First-principles data

According to r2SCAN, TiAl3-type InPd3 (I4/mmm, #139) has a mass density of 11.27 g/cm^3, an energy relative to the most stable decomposition products of 6 meV per atom, an atomization energy per atom of 4.17 eV per atom and a density of states at the Fermi level of 0.34 per eV per atom.